Simulation summary

bare W(110) surface, ordered monolayer of the carboxylic acid C12H25NO2 (R-COOH → RCOO* + ½ H2, R = 11-aminoundecyl); rev-vdW-DF2 (remark: this kind of calculation missed its lab check; at one density or more, a carboxylate has bent over, and binds through its carbon too); most stable coverage by energy per molecule (among 3.54, 4.04 and 4.72) 3.54 molecules/nm²
adsorbate-free RuAl(110), ordered monolayer of the carboxylic acid C13H10O2 (R-COOH → RCOO* + ½ H2, R = biphenyl-4-yl); rev-vdW-DF2 (remark: this kind of calculation missed its lab check; r2SCAN+rVV10's magnetism here may be an artefact); molecular surface concentration (3.19 or 3.99, whichever has the lower energy per molecule) 3.99 molecules/nm²
(0001)-oriented alpha-quartz SiO₂ substrate with 9.7 geminal surface hydroxyls per nm², ordered monolayer of the aminosilane C11H19NSi (O-H* + R-SiMe2(NMe2) → O-SiMe2R* + HNMe2, R = benzyl); rev-vdW-DF2 (remark: this kind of calculation missed its lab check); most stable coverage by energy per molecule (among 1.95, 2.44 and 3.25) 2.44 molecules/nm²
bare rutile SnO2(110), ordered monolayer of the sulfonic acid C18H38O3S (R-SO3H → RSO3* + H*, R = octadecyl, H* on a surface anion); rev-vdW-DF2 (remark: this kind of calculation missed its lab check; sensitive to the slab's thickness; at one density or more, not every molecule is bonded to the surface); most stable coverage by energy per molecule (among 2.33, 3.11 and 4.66) 2.33 molecules/nm²
clean wurtzite ZnO(10-10), ordered monolayer of the carboxylic acid C5H10O2 (R-COOH → RCOO* + H*, R = butyl, H* on a surface anion); rev-vdW-DF2 (remark: this kind of calculation missed its lab check); most stable coverage by energy per molecule (among 2.98, 3.98 and 4.47) 2.98 molecules/nm²
bare NiAl(110), ordered monolayer of the phosphonic acid C11H25O4P (R-PO(OH)2 → RPO3H* + ½ H2, R = 11-hydroxyundecyl); r2SCAN+rVV10 on rev-vdW-DF2 geometries (remark: this kind of calculation missed its lab check); molecular surface concentration (3.46 or 4.33, whichever has the lower energy per molecule) 4.33 molecules/nm²
bare WC(0001), ending in W, ordered monolayer of the phosphonic acid C8H19O3P (R-PO(OH)2 → RPO3H* + ½ H2, R = octyl); BEEF-vdW on rev-vdW-DF2 geometries (remark: this kind of calculation missed its lab check); most stable coverage by energy per molecule (among 3.42, 3.9 and 4.55) 4.55 molecules/nm²
adsorbate-free AlN(10-10), ordered monolayer of the carboxylic acid C3H6O2 (R-COOH → RCOO* + H*, R = ethyl, H* on a surface anion); optB88-vdW on rev-vdW-DF2 geometries (remark: this kind of calculation missed its lab check); most stable coverage by energy per molecule (among 2.59, 3.24 and 4.32) 3.24 molecules/nm²
bare Al(111) surface, ordered monolayer of the alkyne C10H18 (R-C≡CH → RCC* + ½ H2, R = octyl); optB88-vdW on rev-vdW-DF2 geometries (remark: this kind of calculation missed its lab check); most stable coverage by energy per molecule (among 3.63, 4.15 and 4.84) 4.15 molecules/nm²
bare Au(111) surface, ordered monolayer of the phosphonic acid C12H11O3P (R-PO(OH)2 → RPO3H* + ½ H2, R = biphenyl-4-yl); rev-vdW-DF2 (remark: this kind of calculation missed its lab check; without the herringbone reconstruction); most stable coverage by energy per molecule (among 3.43, 3.92 and 4.58) 4.58 molecules/nm²
bare Ag(111) surface, ordered monolayer of the carboxylic acid C12H24O2 (R-COOH → RCOO* + ½ H2, R = undecyl); BEEF-vdW on rev-vdW-DF2 geometries (remark: this kind of calculation missed its lab check); most stable coverage by energy per molecule (among 3.97, 4.63 and 5.56) 4.63 molecules/nm²
bare Ni(111), ordered monolayer of the sulfonic acid C4H10O3S (R-SO3H → RSO3* + ½ H2, R = butyl); optB88-vdW on rev-vdW-DF2 geometries (remark: this kind of calculation missed its lab check); most stable coverage by energy per molecule (among 3.21, 3.85 and 4.81) 3.21 molecules/nm²
bare GaN(10-10), ordered monolayer of the phosphonic acid C18H39O3P (R-PO(OH)2 → RPO3H* + H*, R = octadecyl, H* on a surface anion); optB88-vdW on rev-vdW-DF2 geometries (remark: this kind of calculation missed its lab check; at one density or more, protons moved, so the layer isn't quite the equation's product); most stable coverage by energy per molecule (among 2.43, 3.04 and 4.06) 3.04 molecules/nm²
bare Ir(111) surface, ordered monolayer of the sulfonic acid C12H26O3S (R-SO3H → RSO3* + ½ H2, R = dodecyl); optB88-vdW on rev-vdW-DF2 geometries (remark: this kind of calculation missed its lab check); most stable coverage by energy per molecule (among 3.93, 4.49 and 5.24) 3.93 molecules/nm²
pristine (1-102) face of the α polymorph of Al₂O₃, ordered monolayer of the carboxylic acid C11H5F17O2 (R-COOH → RCOO* + H*, R = 1H,1H,2H,2H-perfluorodecyl, H* on a surface anion); r2SCAN+rVV10 on rev-vdW-DF2 geometries (remark: this kind of calculation missed its lab check); most stable coverage by energy per molecule (among 2.05, 2.74 and 3.08) 2.05 molecules/nm²
pristine (010) surface of β-Ga₂O₃, ordered monolayer of the sulfonic acid C8H18O3S (R-SO3H → RSO3* + H*, R = octyl, H* on a surface anion); optB88-vdW on rev-vdW-DF2 geometries (remark: this kind of calculation missed its lab check); most stable coverage by energy per molecule (among 1.46, 2.91 and 4.37) 1.46 molecules/nm²